monoclinic gallium sesquioxide, oxygen vacancies, O position with three nearest neighbors, two of them Ga on octahedral sites, defect charge +2 by r2SCAN (remark: a lower structure may have been missed; this charge state may not be the stable one) → distance from the vacancy site to its 2 nearest Ga neighbors 2.22 Å, distance from the vacancy to the nearest O atom 2.52 Å, distance of the 3rd closest gallium atom from the vacancy center 2.91 Å